reaction Al(CH3CH(CH2)CH3)(iPr-amd)* → Al(iPr-amd)* + CH3CH(CH2)CH3* on Al/Co-terminated CoAl(110), iPr-amd: N,N'-diisopropylacetamidinate | optB88-vdW//rev-vdW-DF2 (remark: the same calculation in rev-vdW-DF2 missed its lab check) | activation barrier from the adsorbed reactant 0.23 eV
Ti(NH₂)F(a) → TiF(a) + NH₂(a), TiN(100), N/Ti termination | r2SCAN+rVV10//rev-vdW-DF2 (remark: the same calculation in rev-vdW-DF2 missed its lab check; the saddle is mainly another motion than the bond's breaking; the top lies below the separated reactants or products) | activation barrier from the adsorbed reactant 2.03 eV
decomposition of surface-bound SiH₃ to SiH₂* and H* on Ru/Si-terminated CsCl-type RuSi (110) | optB88-vdW//rev-vdW-DF2 (remark: the same calculation in rev-vdW-DF2 missed its lab check) | activation barrier from the adsorbed reactant 0.64 eV
the reaction N(CH3)3* → CH3N(CH2)CH3* + H* on Al-terminated Al3Ta(110) | rev-vdW-DF2 (remark: this method missed its lab check) | activation barrier from the adsorbed reactant 1.51 eV | energy of the transition state relative to the gas-phase reactant 0.42 eV
the reaction Al(acac)Cl* → AlCl* + acac* on Al/Sc-terminated Al3Sc(111), acac: acetylacetonate | rev-vdW-DF2 (remark: this method missed its lab check; DFT didn't follow the whole path) | activation barrier from the adsorbed reactant 0.68 eV
the reaction MoHCl4* → MoCl4* + H* on Mo(110) | RPBE//rev-vdW-DF2 (remark: the saddle is mainly another motion than the bond's breaking) | activation barrier from the adsorbed reactant 0.29 eV
CH₃CCCCH₂(a) → CH₃CC(a) + CH₂C(a), RhAl(110), Al/Rh termination | RPBE//rev-vdW-DF2 | activation barrier from the adsorbed reactant 1.46 eV
the reaction CH3NH2* → CH2NH2* + H* on Si-terminated ZrSi2(021) (axes c < a < b) | rev-vdW-DF2 (remark: this method missed its lab check) | activation barrier from the adsorbed reactant 1.17 eV | energy of the transition state relative to the gas-phase reactant 0.09 eV
reaction tmm* → CH2C(CH)CH2* + H* on Ru(10-15), tmm: trimethylenemethane | optB88-vdW//rev-vdW-DF2 (remark: the same calculation in rev-vdW-DF2 missed its lab check) | activation barrier from the adsorbed reactant 0.71 eV
the reaction CHCHCHCC* → CHCHCH* + C2* on Ni/Si-terminated NiSi(111) | rev-vdW-DF2 (remark: this method missed its lab check) | activation barrier from the adsorbed reactant 1.52 eV
Rh(CO)₂* decomposition to Rh(CO)* + CO* on an Si-terminated MnP-type RhSi(011) slab with axes labelled so that b < a < c | r2SCAN+rVV10//rev-vdW-DF2 (remark: the same calculation in rev-vdW-DF2 missed its lab check) | activation barrier from the adsorbed reactant 1.05 eV
dissociation of adsorbed SiI₃OH into SiI₂OH* and I* on Si-terminated t-MoSi₂(112) (tetragonal) | RPBE//rev-vdW-DF2 (remark: the reactant is unbound in this method, so this means little) | activation barrier from the adsorbed reactant 0.30 eV
elementary step CH₂CN* + * → CH₂* + CN* on Si-terminated NiSi₂(111) | rev-vdW-DF2 (remark: this method missed its lab check) | activation barrier from the adsorbed reactant 1.65 eV
F atom transfer from adsorbed PF₃ to the Al-terminated RuAl(100) surface, leaving PF₂* | rev-vdW-DF2 (remark: this method missed its lab check; an adsorbate has partly split; the saddle has no imaginary mode on a rigid slab) | activation barrier from the adsorbed reactant 0.01 eV
reaction Cu(hfac)2* → Cu(CF3C(O)CC(CF3)O)(hfac)* + H* on Al-terminated θ-CuAl2(001) precovered with 0.5 hfac per nm², 1.83 nm² cell, hfac: hexafluoroacetylacetonate | rev-vdW-DF2 (remark: this method missed its lab check on clean surfaces' barriers; an adsorbed state may be short-lived; it may split as it lands; the surface itself rearranges) | activation barrier from the adsorbed reactant 2.48 eV
splitting of surface-bound CH₃CHCH into surface-bound CH₂CHCH and one hydrogen adatom on the silicon/titanium-terminated (131) face of C54 TiSi₂ (a-axis shortest, c-axis longest) | rev-vdW-DF2 (remark: this method missed its lab check) | activation barrier from the adsorbed reactant 0.32 eV
H atom transfer from adsorbed SiH₂Cl₂ to the Si-terminated Mo₅Si₃(110) surface, leaving SiHCl₂* | rev-vdW-DF2 (remark: this method missed its lab check; the barrier may be too low, as DFT didn't follow the whole path; it probably has a faster way to split) | activation barrier from the adsorbed reactant 0.00 eV | energy of the transition state relative to the gas-phase reactant -1.37 eV
AlFI₂* → AlFI* + I* on Al/Ir-terminated IrAl(110) | RPBE//rev-vdW-DF2 | activation barrier from the adsorbed reactant 0.06 eV | energy of the transition state relative to the gas-phase reactant -1.95 eV
dissociation of adsorbed Ir(CH₃C(O)CC(CH₃)O)(acac) into Ir(acac)* and CH₃C(O)CC(CH₃)O* on Ir(111), acac: acetylacetonate | RPBE//rev-vdW-DF2 | activation barrier from the adsorbed reactant 0.70 eV
MoO(NH₃)* dissociation to MoO(NH₂)* and H* on the Mo/N termination of β-Mo₂N(001) | RPBE//rev-vdW-DF2 | activation barrier from the adsorbed reactant 0.64 eV
Al(CH₃)Cl₂(ads) → AlCl₂(ads) + CH₃(ads) on Cu(111) | r2SCAN+rVV10//rev-vdW-DF2 (remark: the same calculation in rev-vdW-DF2 missed its lab check) | activation barrier from the adsorbed reactant 0.70 eV | energy of the transition state relative to the gas-phase reactant -0.89 eV
CH₃CH₂CH₃* → CH₃CHCH₃* + H* on Co/Si-terminated CoSi(100) | rev-vdW-DF2 (remark: this method missed its lab check) | activation barrier from the adsorbed reactant 0.70 eV | energy of the transition state relative to the gas-phase reactant 0.22 eV
H atom transfer from adsorbed CH₃N(CH₃)CH₂CH₂NCH₃ to the Si-terminated CoSi₂(111) surface, leaving CH₃N(CH₃)CH₂CHNCH₃* | r2SCAN+rVV10//rev-vdW-DF2 (remark: the same calculation in rev-vdW-DF2 missed its lab check) | activation barrier from the adsorbed reactant 0.96 eV
reaction Rh(acac)* → Rh* + acac* on Rh(211), acac: acetylacetonate | rev-vdW-DF2 (remark: this method missed its lab check) | activation barrier from the adsorbed reactant 0.54 eV
CH₃N(C)CHCHN(CH₂)CH₂* → CH₂N(CH₂)CHCH* + CH₃NC* over Ni-terminated δ-Ni₂Si (100) (b < a < c) | r2SCAN+rVV10//rev-vdW-DF2 (remark: the same calculation in rev-vdW-DF2 missed its lab check) | activation barrier from the adsorbed reactant 1.44 eV
the reaction CCHCHCO* → CCCHCO* + H* on W(110) | rev-vdW-DF2 (remark: this method missed its lab check) | activation barrier from the adsorbed reactant 1.19 eV
ligand dissociation (Al(CH₃CH(CH₂)CH₃)3Br* → Al(CH₃CH(CH₂)CH₃)2Br* + CH₃CH(CH₂)CH₃*) on the Al termination of Al₃Ti(110) | optB88-vdW//rev-vdW-DF2 (remark: the same calculation in rev-vdW-DF2 missed its lab check; only an estimate, as no saddle converged) | activation barrier from the adsorbed reactant 0.43 eV
CH₃C* → CH₃* + C* on Si-terminated tetragonal WSi₂(112) | optB88-vdW//rev-vdW-DF2 (remark: the same calculation in rev-vdW-DF2 missed its lab check) | activation barrier from the adsorbed reactant 2.30 eV
the reaction AlH(N(CH3)2)2* → AlH(N(CH3)2)* + N(CH3)2* on Al-terminated γ-TiAl(110) | RPBE//rev-vdW-DF2 | activation barrier from the adsorbed reactant 0.93 eV | energy of the transition state relative to the gas-phase reactant -0.70 eV
CNH₂* → CNH* + H* on Hf/N-terminated HfN(100) | optB88-vdW//rev-vdW-DF2 (remark: the same calculation in rev-vdW-DF2 missed its lab check; the program warned about an electronic state) | activation barrier from the adsorbed reactant 0.65 eV
I atom transfer from adsorbed SiI₄ to the Si-terminated TaSi₂(10-12) surface, leaving SiI₃* | rev-vdW-DF2 (remark: this method missed its lab check; it probably has a faster way to split) | activation barrier from the adsorbed reactant 0.01 eV | energy of the transition state relative to the gas-phase reactant -0.80 eV